Simulation summary

4H-SiC [P63mc], interstitial Rh, 4H polytype, charge +1, spin 1, about C3v symmetry | PBEsol on HSE06 geometries (remark: the ground state is unsure) | total spin population on the C atoms 0.62 electrons | total spin population on the Rh atoms 0.91 electrons | total spin population on the Si atoms 0.48 electrons